Compound & Space group & Case & Method & Remark & Result \\
\hline
amorphous InGaZnO_x (In/Ga/Zn molar ratio 1/1/4) & - & O atom (neighbours Ga at 1.84 Å (which has 4 O), Zn at 1.95 Å (4 O), Zn at 1.98 Å (5 O), Zn at 2.29 Å (4 O); 3.01 Å from the defect) at interstitial H (charge -1; as H on metal; nearest metals Zn at 1.6 Å, Zn at 1.7 Å, In at 2.9 Å, In at 2.9 Å and Zn at 3.0 Å) & HSE06 on r2SCAN geometries & such values missed their lab check; a learned potential made the glass; usually not the lowest form at this charge & quadrupole coupling C_Q of ¹⁷O -3.13 MHz; field-gradient asymmetry η 0.55 \\
non-crystalline In-Ga oxide of metal composition In:Ga = 1:2 & - & O atom (bonded to 3 Ga; 3.33 Å from the defect) at an O vacancy (charge 0; the missing O was bonded to 3 Ga; nearest metals Ga at 1.6 Å, Ga at 2.0 Å, Ga at 2.1 Å, In at 3.3 Å and Ga at 3.4 Å) & DFT-r2SCAN & such values missed their lab check; a learned potential made the glass; includes a lasting rearrangement of the glass & quadrupole coupling C_Q of ¹⁷O 6.25 MHz; field-gradient asymmetry η 0.38 \\
non-crystalline In-Ga oxide of metal composition In:Ga = 2:1 & - & Ga atom (bonded to 4 O; 2.83 Å from the defect) at interstitial H (charge -1; as H on metal; nearest metals In at 1.8 Å, Ga at 2.5 Å, Ga at 2.8 Å, Ga at 2.9 Å and Ga at 3.0 Å) & LAK on r2SCAN geometries & such values missed their lab check; a learned potential made the glass; usually not the lowest form at this charge; includes a lasting rearrangement of the glass & quadrupole coupling C_Q of ⁷¹Ga 20.5 MHz \\
short-circuited Mo(110)/Hf$_{0.5}$Zr$_{0.5}$O$_{2}$(001)/Mo(110) capacitor with a polar Pca2_1 film & - & film of 8 cation layers, cation-ordered alloy, lattice-matched bcc Mo, sharp interfaces and one domain, cubic fluorite as the P = 0 reference, first metal plane of the top electrode made of Ta, P down, away from the top interface & RPBE on r2SCAN+rVV10 geometries & not checked against measurements & shift of the top interface's electron barrier from the unmodified interface's -0.25 eV \\
ZrHfO$_{4}$ & #7 & substitutional fluorine on the oxygen site next to substitutional lanthanum on the hafnium site, atomically ordered alloy, global-minimum geometry for each charge state q & DFT-HSE06 & not checked against measurements & lowest principal value of the elastic dipole (positive if it expands the crystal) (charge -2, Fermi level at the valence band top) 16.5 eV; middle principal value of the elastic dipole (positive if it expands the crystal) (charge -2, Fermi level at the valence band top) 25.2 eV; highest principal value of the elastic dipole (positive if it expands the crystal) (charge -2, Fermi level at the valence band top) 33.8 eV \\
α-cristobalite SiO2(101) with 4.9 single silanols per nm² & - & band of the O-H stretch of hydrogen-bonded OH bonded to Si (the lower in wavenumber of 2 such; one mode per cell) at the reacting site after the step Sn-O-H* + HfCl4 → Sn-O-HfCl3* + HCl (earlier: SnCl4 binds at O-H and loses Cl as HCl, then H2O replaces the grafted group's Cl with OH, releasing HCl (three times)), 1.6 nm² cell & r2SCAN+rVV10 & such values missed their lab check in r2SCAN+rVV10; the product may have lower forms & harmonic wavenumber 3586 cm-1; harmonic wavenumber with D in place of H 2615 cm-1 \\
amorphous InGaZnO$_{4}$ bearing 6.9 OH groups per square nanometer & - & surface O atom (bonded to Ga and In, and to Al of the adsorbate; 1.2 Å below the adsorbate-free surface's top heavy atom) beside the adsorbed product of the step O-AlEt2* + H2O → O-AlEt(OH)* + C2H6 (earlier: AlEt3 monomer binds at O-H and loses Et as C2H6), 0.86 nm⁻² coverage & r2SCAN ΔSCF on r2SCAN+rVV10 geometries & its lab check passed, but had no case like this; one small patch, and a learned potential made the glass; the surface is metastable, as it has a lower form; the product may have lower forms & core-level O 1s binding energy (from the vacuum level of the adsorbate-free surface, calibrated to one measured line) 535.37 eV; core-level O 1s binding-energy shift (relative to the substrate's own line) 0.82 eV; initial-state part of the O 1s shift (relative to the substrate's own line) 0.10 eV; final-state (screening) part of the O 1s shift (relative to the substrate's own line) 0.72 eV \\
β-Ga$_{2}$O$_{3}$ & - & substitutional lithium on the gallium site next to substitutional tin on the gallium site, q = 0, S = 1/2, 6-fold and 6-fold coordinated Ga sites with mean O–Ga distances of 2.00 and 2.00 Å, approximate C1 symmetry & DD-PBE0 on HSE06 geometries & - & net spin on all the Ga atoms -0.01 electrons; net spin on all the Li atoms 0.00 electrons; net spin on all the O atoms 1.01 electrons; net spin on all the Sn atoms 0.00 electrons \\
a shorted capacitor of polar (Pca21) Hf0.5Zr0.5O2 (001) between N-ended TiN(111) electrodes & - & 8 cation planes thick, ordered alloy, rock-salt TiN strained to fit the film, abrupt single-domain model, polarization counted from cubic fluorite, with 1/2 O removed for each outermost cation at its top interface, at the bottom electrode & PBEsol on r2SCAN+rVV10 geometries & the same calculation in r2SCAN+rVV10 missed its lab check; an electrode reconstructed; includes any change in the interface's bonding & change in the electron barrier on polarization switching (pointing away from the electrode minus toward it) -1.69 eV \\
unfunctionalized (10-10) face of ZnO in the wurtzite structure & - & Ti atom (in C9H21O3Ti; bonded to 3 O, and to 2 O and Zn of the surface) of the adsorbed product of the step Ti(OiPr)4 → Ti(OiPr)3* + OiPr*, 0.75 nm⁻² coverage & PBEsol ΔSCF on r2SCAN+rVV10 geometries & not checked against measurements; the product may have lower forms; less sure, as electrons probably drifted into a level that the hole pulls down; less sure for a transition metal in a compound & core-level Ti 2p3/2 binding-energy shift (relative to Ti bonded to 4 O in gaseous Ti(OiPr)4) 0.53 eV \\
B3 AlAs & - & substitutional beryllium on the aluminum site next to a hydrogen interstitial defect, charge 0, atom: As with 1 H at 1.53 Å and 3 Al at 2.47 Å, 1.5 Å from the defect & PBEsol ΔSCF on r2SCAN geometries & such values missed their lab check; one k-point can split like atoms by about 0.3 eV & core-level As 3d binding-energy shift (relative to the perfect crystal) 0.61 eV \\
wurtzite GaN & - & substitutional boron on the gallium site next to substitutional beryllium on the gallium site, lowest-energy configuration for each charge state & DFT-HSE06 & the pair may not be bound; not checked against measurements & change in formation energy at a hydrostatic volume change of -1.5% (charge -1, Fermi level at the valence band top) -382 meV; change in formation energy at a hydrostatic volume change of +1.5% (charge -1, Fermi level at the valence band top) 362 meV; change in formation energy at -2% biaxial strain in the (001) plane (charge -1, Fermi level at the valence band top) -912 meV; change in formation energy at +2% biaxial strain in the (001) plane (charge -1, Fermi level at the valence band top) 657 meV; change in formation energy at -1% strain under uniaxial stress along [100] in the most favourable orientation (charge -1, Fermi level at the valence band top) -188 meV; change in formation energy at +1% strain under uniaxial stress along [100] in the most favourable orientation (charge -1, Fermi level at the valence band top) 100 meV \\
CuAu-I ordered GaInAs$_{2}$ & - & substitutional beryllium on the gallium site next to substitutional sulfur on the arsenic site, In and Ga in alternate (001) planes (the real alloy is mostly random), charge 0, atom: S with 1 Be at 2.31 Å, 1 Ga at 2.51 Å and 2 In at 2.64 Å, part of the defect & DFT-r2SCAN & - & Bader charge of S (ground state) -1.03 e \\
polar orthorhombic (Pca21) ZrO2 with Sc on 12.5% of the cation sites and W on 6.25% of the cation sites & - & stress-free, one quasi-random Zr26Sc4W2O64 cell, lowest unconstrained path found for polarization reversal in 32 formula units & r2SCAN+rVV10 & not checked against measurements & switching barrier 16.5 meV per formula unit \\
NiAl & Pm-3m & Mn-C pair (Mn on Al's site and C off-centre on a vacant Ni site), CsCl type structure, 108-site supercell, 1.90 Å apart, on lattice sites 2.48 Å apart, sharing 3 host neighbours, C beside 1 Ni and 3 Al & DFT-r2SCAN & not checked against measurements; the lone C has another site of nearly the same energy; may include binding to the vacancy beside C & binding energy (positive if they attract) 0.610 eV \\
amorphous LaAlO$_{3}$ network & - & reaction La-O + H2 → La-H + H-O of one molecule with one La-O bond, attack at La 6-fold coordinated by O, leaving O 3-fold coordinated by La at 118° and 127° to the reacting bond, one 2.22 Å bond chosen for low product energy & transition-state theory on r2SCAN+rVV10 & not checked against measurements; a learned potential made the glass; the search is unsure in glasses with a metal; the attacked bond doesn't fully break; no tunnelling or back reaction & log10 of the rate constant in s⁻¹ (once the molecule is beside the bond, 400 °C) 9.5; log10 of the rate per bond in s⁻¹ (in equilibrium with the gas at 1 bar, 400 °C) 2.3; log10 of the rate constant in s⁻¹ (once the molecule is beside the bond, 900 °C) 10.8; log10 of the rate per bond in s⁻¹ (in equilibrium with the gas at 1 bar, 900 °C) 4.2 \\